bare RuAl(110), surface Ru atom (bonded to 6 Al and 4 Ru, and to Zn of the adsorbate; level with the adsorbate-free surface's top heavy atom; one of 2 alike) beside reacted ZnEt2 (split into C2H5Zn (on Ru) and C2H5 (on Ru)), coverage 1.00 per nm² by r2SCAN+rVV10 (remark: other products may be lower) => shortest bond length Ru-Al 2.55 Å, longest bond length Ru-Al 2.60 Å, shortest bond length Ru-Ru 2.91 Å, longest bond length Ru-Ru 3.11 Å, bond length Ru-Zn (to the adsorbate) 2.56 Å